DFT results

crystal	space group	system	theory	remark	result
CoSi₂	Fm3̄m, no. 225	silicon vacancy	r2SCAN	this method missed its lab check on diffusion in compounds	effective defect formation energy in the stoichiometric compound at 300 °C 2.41 eV
Si monovacancy on the Si termination of MnP-type IrSi(011)	-	bulk-truncated surface, most stable termination	PBEsol	not checked against measurements; the perfect crystal would probably distort at 0 K; the crystal distorts easily, so it may depend on the cell; may not be converged with the cell's size	E_form^eff (T = 300 °C, vs. bulk crystal at exact stoichiometry) 1.23 eV